{"compound": "Sr3FeN3", "space_group": "P6_3/m", "method": "DFT-PBEsol", "cell volume per atom [Å³/atom]": 18}
{"compound": "InNbO4", "space_group": "P2_1/c", "method": "DFT-PBE", "ΔHf [eV per atom]": -2.1}